Calculated properties

Br/Si(100), coverage 3.4 Br nm⁻², adsorbed on the clean p(2×2) buckled-dimer reconstruction, removal of one surface atom as SiBr2(g), 1.18 nm² surface cell by rev-vdW-DF2//r²SCAN+rVV10 (remark: not checked against measurements; an upper bound) -> ΔE_rem (minimum over sites found, any ligands supplied by the surface) 4.87 eV
copper (111) surface, bare before adsorption, with 6.1 × 10¹⁴ Cl atoms/cm² adsorbed, removal of one surface atom as Cu(g), 0.66 nm² surface cell by RPBE//r²SCAN+rVV10 (remark: not checked against measurements; an upper bound) -> ΔE_rem (minimum over sites found, any ligands supplied by the surface) 3.23 eV
HCl-adsorbed a-InGaZnO4 (12.0 HCl/nm², initially bare surface), removal of one surface atom as InCl3(g), 1.16 nm² surface cell by r²SCAN+rVV10 (remark: not checked against measurements; a rebuilt layer, which a real surface needn't reach; an upper bound; one patch of a glass that a learned potential made) -> ΔE_rem (minimum over sites found, any ligands supplied by the surface) 2.22 eV
initially bare Al(111), after adsorbing 7.3 Cl per nm², removal of one surface atom as AlCl3(g), 0.83 nm² cell by rev-vdW-DF2//r²SCAN+rVV10 (remark: not checked against measurements; a rebuilt layer, which a real surface needn't reach; an upper bound) -> ΔE_rem (minimum over sites found, any ligands supplied by the surface) 1.38 eV
(0001)-oriented AlN with NH2 (θ = 0.75) and NH3 (θ = 0.25) preadsorbed on separate top Al atoms, plus HF adsorbed at an areal density of 6.0 × 10¹⁴ cm⁻², removal of one surface atom as AlF3(g), 1.00 nm² surface cell by r²SCAN+rVV10 (remark: not checked against measurements; an upper bound; the polar slab has an unscreened field) -> ΔE_rem (minimum over sites found, any ligands supplied by the surface) 8.24 eV
initially bare α-Al2O3(0001), after adsorbing 5.1 HCl per nm², removal of one surface atom as H2O(g), 1.37 nm² cell by HSE06//r²SCAN+rVV10 (remark: not checked against measurements; an upper bound) -> ΔE_rem (minimum over sites found, any ligands supplied by the surface) 2.21 eV
Si0.5Ge0.5(100)-(2×1), with one Cl on each dimer atom, after adsorbing 0.8 O per nm², removal of one surface atom as GeO(g), 1.23 nm² cell by rev-vdW-DF2//r²SCAN+rVV10 (remark: not checked against measurements; a rebuilt layer, which a real surface needn't reach; an upper bound; one random arrangement of the alloy) -> ΔE_rem (minimum over sites found, any ligands supplied by the surface) 4.60 eV
rearranged form of bare β-Ga2O3(010), after adsorbing 7.3 HBr per nm², removal of one surface atom as GaBr3(g), 1.37 nm² cell by r²SCAN+rVV10 (remark: not checked against measurements; a rebuilt layer, which a real surface needn't reach; an upper bound) -> ΔE_rem (minimum over sites found, any ligands supplied by the surface) 1.35 eV
amorphous HfO2 with an initial OH density of 6.7 × 10¹⁴ cm⁻², after adsorbing 5.0 × 10¹⁴ HCl cm⁻², removal of one surface atom as H2O(g), 1.20 nm² surface cell by r²SCAN+rVV10 (remark: not checked against measurements; a rebuilt layer, which a real surface needn't reach; an upper bound; one patch of a glass that a learned potential made) -> ΔE_rem (minimum over sites found, any ligands supplied by the surface) 0.91 eV